First-principles data

## biaxially strained H-covered Si(001)-(2×1), ε = −3.0%, neutral Te atom on Si's site, cell cross-section 2.22 nm² parallel to the surface
RPBE//r2SCAN+rVV10 results
remark: r2SCAN+rVV10 missed its lab check; includes a rearrangement of the surface
segregation energy from the ninth to the third atomic layer (under a dimer row), negative if favourable: -0.34 eV